Calculated properties

rhombohedral Ba$_{3}$Mo$_{2}$O$_{9}$ (R$\bar{3}$c, No. 167) | DFT (r2SCAN) (remark: doubtful) | conduction-band effective mass: 3.39 m₀
pyrite-type PbO$_{2}$, point defect $\mathrm{Cu_{Pb}}$, 1 in 8 | DFT (PBEsol) | net magnetic moment of the simulation cell (spin only): 0.969 μ_B | maximum local spin moment: 0.391 μ_B
Ti$_{2}$ZnN MAX phase, Ti-site vanadium, 1 in 16 | r²SCAN+SOC | D(E) averaged from about 0.4 eV below to about 0.4 eV above E$_{F}$: 0.503 states/eV per atom
orthorhombic Co$_{4}$NiAg$_{3}$ (Cmmm, No. 65) | EAM (force field) | volume: 14 A^3/atom
rhombohedral ScPO$_{3}$ (R3m, No. 160) | hybrid DFT (HSE06) | bulk modulus K: 96 GPa
rhombohedral Ru$_{3}$PtGa$_{4}$(10$\bar{1}$0) surface (R$\bar{3}$m, No. 166), 4.9 Å film | vdW-DF2 | D(E) averaged from about 0.2 eV below to about 0.2 eV above E$_{F}$: 0.989 states/eV per atom
monoclinic HfNb$_{5}$C$_{4}$(100) surface (C2/m, No. 12), 13.2 Å film | mBEEF (remark: doubtful: it includes the strain energy of another functional's geometry) | E$_{surf}$: 2.1 J/m²
cubic TiNbVSn (F$\bar{4}$3m, No. 216) | BEEF-vdW (remark: doubtful: the moment doesn't fit the electron count, so bands are partly filled on this k-mesh) | theoretical E$_{gap}$ (HOMO-LUMO): 0.000 eV
hexagonal Fe$_{2}$Co(11$\bar{2}$0) surface (P$\bar{6}$m2, No. 187), 7.3 Å film | DFT (PBEsol) (remark: doubtful: the cells may differ in a second way, such as a distortion that only some of them made, so their differences needn't come from the stated change) | E$_{surf}$: 3.3 J/m²
trigonal MgBe$_{2}$P$_{2}$ (P$\bar{3}$m1, No. 164), point defect $\mathrm{V_{P}}$[0], 45-atom cell, from the pure elements | DFT (PBEsol) | defect formation energy: 3.6 eV
Mg3Y2 (P4/mmm), (110) surface, 5.3 Å film | hybrid DFT (HSE06) (remark: doubtful: it includes the strain energy of another functional's geometry) | E$_{surf}$: 0.9 J/m²
tetragonal Ti$_{4}$MoC$_{4}$ (I4/m, No. 87) | MACE-MPA-0 (machine-learned potential) | bulk modulus K: 252 GPa
tetragonal LaRh$_{4}$Sn$_{6}$(001) surface (I$\bar{4}$2m, No. 121), 9.6 Å film | PET-OMat-S (machine-learned potential) | E$_{surf}$: 0.9 J/m²
La3Co2Ge4 (C2/m), (010) surface, 6.2 Å film | hybrid DFT (HSE06) | D(E) averaged from about 0.2 eV below to about 0.2 eV above E$_{F}$: 0.484 states/eV per atom
monoclinic Sc$_{6}$Sb$_{3}$AsSe$_{2}$(010) surface (C2/m, No. 12), 11.8 Å film | vdW-DF-cx | theoretical band gap: 0.0 eV
tetragonal TaB$_{2}$(100) surface (I4$_{1}$/amd, No. 141), 7.9 Å film | DFT (r2SCAN) | E$_{surf}$: 2.5 J/m²
ZrTi3Fe2As3 (Amm2) | DFT (r2SCAN) | Poisson's ratio (Hill): 0.268 | longitudinal sound velocity v$_{l}$ (polycrystalline): 6.002 km s⁻¹ | transverse wave speed c$_{T}$ in a polycrystalline solid: 3.380 km s⁻¹ | Debye temperature from elastic constants: 451.0 K
tetragonal HfCo$_{4}$Ge$_{6}$ (I$\bar{4}$2m, No. 121), point defect $\mathrm{Sb_{Ge}}$ (site 1 of 2), 1 in 18 | DFT (r2SCAN) | substitution energy E$_{sub}$: 1.0 eV
triclinic TlHgInBr$_{3}$Cl$_{3}$ (P1, No. 1) | DFT (r2SCAN) (remark: doubtful: two programs disagree under PBEsol) | longitudinal sound velocity v$_{l}$ (polycrystalline): 2.061 km s⁻¹
orthorhombic Cu$_{2}$GeSeTe$_{2}$ (Cmc2$_{1}$, No. 36), point defect $\mathrm{Ge_{Se}}$[0], 36-atom cell, from the pure elements | PBEsol+D3 (remark: doubtful: it includes the strain energy of another functional's geometry) | defect formation energy: 0.6 eV
SrCa2Pd2 (P4/mbm), (100) surface, 11.8 Å film | hybrid DFT (HSE06) | work function Φ: 2.9 eV
trigonal In$_{3}$PAs$_{2}$(10$\bar{1}$0) surface (P$\bar{3}$m1, No. 164), 10.2 Å film | hybrid DFT (HSE06) (remark: doubtful) | D(E) averaged from about 0.2 eV below to about 0.2 eV above E$_{F}$: 0.403 states/eV per atom
orthorhombic MnAlF$_{5}$ (Cmcm, No. 63), point defect $\mathrm{Si_{Al}}$, 1 in 6 | DFT (r2SCAN) | substitution energy E$_{sub}$: 5.1 eV
rhombohedral SrI$_{2}$ (R$\bar{3}$m, No. 166), freestanding sheet, 2 layers | GW (G0W0@r²SCAN) | theoretical E$_{g}$ (direct): 6.872 eV